Simulation summary

compound  symmetry  case  theory  remark  result
hexagonal AuScGe  P6₃mc, hexagonal  -  PET-OMAD-S (machine-learned potential)  -  enthalpy of formation -0.80 eV atom⁻¹
monoclinic AlGaInP₃  Cm, monoclinic  uniaxial strain ∥ [010]: -0.5%  PBEsol  doubtful  electron effective mass 0.35 m0